First-principles data

Compound & Symmetry & Case & Method & Remark & Result \\
\hline
scission of surface-bound CCHCHC into surface-bound CHCHC and a carbon adatom on Ru(0001) & - & - & optB88-vdW//rev-vdW-DF2 & not checked against measurements & Δ_rE for separately adsorbed species 0.30 eV \\
Σ7(321)[1̄11] symmetric tilt GB of CsCl-type RuAl with Cl replacing Ru & - & 1.0 solute atoms per nm² & r2SCAN & not checked against measurements & segregation energy from the same sort of site in bulk RuAl (negative if bound) at the most stable site -1.64 eV \\
3C-SiC & F-43m & Sr on C's site, charge +4, no free-carrier scattering, 1e20 defects/cm³ & PBEsol (partly with r²SCAN force constants) + T-matrix and Boltzmann transport & the same calculation in r2SCAN missed its lab check on dopants that give free carriers; from a small supercell, whose images affect the defect strongly; rough, as an atom is too loosely held to be harmonic & average mass-only phonon-defect scattering rate at 2 THz 0.67 ns⁻¹; average mass-only phonon-defect scattering rate at 3 THz 5.0 ns⁻¹; average mass-only phonon-defect scattering rate at 4 THz 30 ns⁻¹; average mass-only phonon-defect scattering rate at 6 THz 290 ns⁻¹; average mass-only phonon-defect scattering rate at 8 THz 85 ns⁻¹; average mass-only phonon-defect scattering rate at 12 THz 75 ns⁻¹ \\
Ge(100)-(2×1) with one OH and one H coadsorbed on each dimer in a non-alternating arrangement along the row & - & Hf atom (in C6H18HfN3; bonded to 3 N, and to O of the surface) of the adsorbed product of the step O-H* + Hf(NMe2)4 → O-Hf(NMe2)3* + HNMe2, coverage 0.78 per nm² & HSE06 ΔSCF on r²SCAN+rVV10 geometries & not checked against measurements; the product may have lower forms; less sure for a transition metal in a compound & Hf 4f7/2 CLS (reference: Hf bonded to 4 N in gas-phase TDMAHf) -0.30 eV \\
TiSi2 & Fddd & C on Si's site at the stacking fault on (001), with a shift of 1/4[110], axes b < a < c & r2SCAN & - & Bader charge of C at the site nearest the fault plane -2.61 e; nearest-neighbor distance of C on the site nearest the fault plane 1.878 Å; carbon Bader net charge away from the fault (bulk-like site) -1.52 e; nearest-neighbor distance of C far from the fault 2.085 Å; ΔV_rel at a site remote from the fault plane -6.6 Å3 \\
the gas-phase reaction YCp3(OMe2) → YCp3 + Me2O & - & - & r²SCAN-D4//PBE0-D3(BJ) & not checked against measurements & BDE_298 47.9 kJ mol⁻¹ \\
adlayer of Me-amd on Si-terminated NiSi2(111) & - & 1.54 nm² cell, Me-amd: N,N'-dimethylacetamidinate & optB88-vdW//rev-vdW-DF2 & not checked against measurements & mean energy of formation per adspecies at a surface density of 0.7 nm⁻², relative to CH₄(g), NH₃(g) and H₂(g) 2.87 eV; mean energy of formation per adspecies at a surface density of 1.3 nm⁻², relative to CH₄(g), NH₃(g) and H₂(g) 2.93 eV; mean energy of formation per adspecies at a surface density of 2.0 nm⁻², relative to CH₄(g), NH₃(g) and H₂(g) 2.99 eV; mean energy of formation per adspecies at a surface density of 2.6 nm⁻², relative to CH₄(g), NH₃(g) and H₂(g) 3.10 eV; mean energy of formation per adspecies at a surface density of 3.3 nm⁻², relative to CH₄(g), NH₃(g) and H₂(g) 3.27 eV; mean energy of formation per adspecies at a surface density of 3.9 nm⁻², relative to CH₄(g), NH₃(g) and H₂(g) 3.49 eV \\
Al₂Cu & I4/mcm, tetragonal & one H atom captured by the Al monovacancy & r²SCAN+rVV10 on rescaled r²SCAN geometries & not checked against measurements & log10 of the vacancy concentration per host atom required to trap 50% of the H at 100 °C -4.1; log10 of the vacancy concentration per host atom required to trap 50% of the H at 400 °C -2.3; log10 of the vacancy concentration per host atom required to trap 50% of the H at 800 °C -1.5 \\
gaseous ZrCl3(SMe) & - & name: trichloro(methanethiolato)zirconium & binary-encounter-Bethe (BEB) theory on Hartree-Fock orbitals with an ωB97M-V threshold & not checked against measurements; Hartree-Fock's electronic state may differ from DFT's & maximum total electron ionization cross section σ_max 18.6 Å²; E(σ_max) for electron-impact ionization 71 eV \\
InAs & F4̄3m, cubic & Si_As at the (111) CTB, a rotation twin, charge -1 & r2SCAN & not checked against measurements & dopant segregation energy at the site closest to the fault plane, taken from the side of the polar fault with the lower dopant energy, negative values meaning segregation is favored 0.024 eV; dopant segregation energy at the most favorable site near the fault, taken from the side of the polar fault with the lower dopant energy, negative values meaning segregation is favored 0.007 eV \\
reaction Ir(O₂CH)₂(g) + e⁻ → Ir(O₂CH)(g) + O₂CH⁻(g) & - & - & CCSD(T)//ωB97X-D3(BJ) & not checked against measurements; a ground state's spin is unsure & thermochemical threshold at 0 K 1.65 eV \\
amorphous oxide with a metal composition of In:Ga:Zn = 2:3:1 & - & O atom (bonded to 2 In and 1 Ga at 1.87 to 2.21 Å), defect-free, quenched sample 2 & HSE06 on r²SCAN geometries & such values missed their lab check; a learned potential made the glass & ¹⁷O quadrupole coupling constant (C_Q) 4.16 MHz \\
gas-phase dissociative electron attachment e⁻ + TiCp2Me2 → TiCpMe2 + Cp⁻ & - & - & B2GP-PLYP-D3(BJ)//ωB97X-D3(BJ) & not checked against measurements & thermochemical threshold at 0 K 1.77 eV \\
V_O in a-Ga-Zn-O (Ga:Zn = 1:2) & - & 156-atom sample no. 6, Fermi level at the conduction band minimum, against ½O2 & DD-PBE0 & a learned potential made the glass; not checked against measurements; corrected for the glass's own relaxation & site-minimum formation energy, charge 0 2.86 eV \\
HF₂⁻ attack on Si(OSiH₃)₃–H (molecular model of native silicon oxide) in water with rupture of the Si–H bond & - & 3 further explicit waters, etchant at 1 mol/L, associative path & PBE0-D3(BJ)/SMD//B3LYP-D4 & this method missed its lab check & activation free energy at 25 °C (largest rise from the reactants or any earlier minimum) 94.8 kJ mol⁻¹; log10 k (Eyring, per bond, k in s⁻¹, 25 °C, 1 M etchant) -3.8 \\
bare α-Al2O3(0001) & - & surface Al atom (bonded to 5 O; 1.5 Å below the adsorbate-free surface's top heavy atom) beside intact adsorbed hexafluoroacetylacetone (enol), coverage 0.73 per nm² & HSE06 ΔSCF on r²SCAN+rVV10 geometries & its lab check passed, but had no case like this; its calibration, in a metal, may not carry over; at best metastable, as a reacted form is lower; a bond of the surface opens & binding energy E_b of the aluminum 2p3/2 level with respect to the vacuum level of the surface without adsorbates (calibrated to one measured line) 78.88 eV \\
a shorted capacitor of wurtzite AlN (0001) between Ir(001) electrodes & - & 8 cation planes thick, fcc Ir strained to fit the film, abrupt single-domain model, planes counted from the interface that the polarization points away from & r²SCAN+rVV10 & not checked against measurements & out-of-plane polar cation–anion displacement in cation layer 7 0.60 Å; out-of-plane polar cation–anion displacement in cation layer 8 0.63 Å \\
transition state for diffusion of O into the Ru/Si-terminated CsCl-type RuSi(110) surface & - & the most weakly bound atom of an adsorbed layer of 5.5 O atoms/nm² (4 per cell), with the others left on the surface, between its most stable site on the surface and that 2.15 to 4.3 Å deep & rev-vdW-DF2 & the layer reconstructs the surface, and other reconstructions may be lower & O vibrational frequency (lower of two transverse modes, frozen lattice) 539 1/cm; upper transverse-mode frequency of oxygen in the rigid-lattice approximation 609 1/cm \\
single gas-phase pair of neutral V and Rh atoms & - & lowest electronic state found, relative to the separate atoms & scalar-relativistic MP2 & not checked against measurements; less sure, as one determinant describes the pair poorly & pair interaction energy at an interatomic distance of 0.6 Å 970.6 eV \\
wurtzite AlN with Zn on 16.7% of the cation sites and Ti on 16.7% of the cation sites & - & (0001) film at -1% biaxial strain, one quasi-random Al32Zn8Ti8N48 cell & r²SCAN+rVV10 & - & (Z*_11 + Z*_22)/2 of N, mean, with axis 3 along c -2.67 e; mean Z*_33 of N (3 ∥ c) -2.83 e \\
an N dangling bond (backed by two Si) near the interface of Si3N4 on the polar faces of GaN & - & 3.3 Å into the amorphous Si3N4 from interface 2, the N face, (000-1), of GaN against Si3N4, total charge 0, reaction: N• + H2 → N-H + H & HSE06 & one path at one site in one model; the released atom ends up bonded, not free; not checked against measurements & energy change from the isolated neutral dangling bond and gaseous H₂ to the initial state 0.38 eV; energy of the separated products relative to the separated reactants 0.11 eV \\
post-reaction complex of the ligand exchange TiCl₄ + Al(CH₃)₃ → Ti(CH₃)Cl₃ + Al(CH₃)₂Cl in the gas phase & - & singlet & ωB97X-D3(BJ) & - & Al-Cl internuclear distance for the bond formed in going from reactants to products 2.27 Å; Mayer bond order of the new Al–Cl bond made by the reaction 0.64 \\
Si DB backed by three C atoms near the 4H-SiC(0001)/Al₂O₃ interface & - & 0.8 Å into the 4H-SiC from interface 1, the Si face, (0001), of 4H-SiC against Al2O3, total charge 0, reaction: Si• + H2 → Si-H + H & RPBE + transition-state theory with a kT/h prefactor & one path at one site in one model; the same calculation in HSE06 missed its lab check & lg(k_f/s⁻¹), ZPE-corrected, at 125 °C 6.2; lg(k_f/s⁻¹), ZPE-corrected, at 400 °C 9.2 \\
CH3NH2 adsorbed on Si-terminated CoSi2(111) & - & - & detailed balance with unit sticking on RPBE//rev-vdW-DF2 & the same calculation in rev-vdW-DF2 missed its lab check on binding energies & log₁₀ of the desorption rate coefficient in s⁻¹ at 200 °C 11.4; log₁₀ of the desorption rate coefficient in s⁻¹ at 300 °C 12.2; log₁₀ of the desorption rate coefficient in s⁻¹ at 400 °C 12.8 \\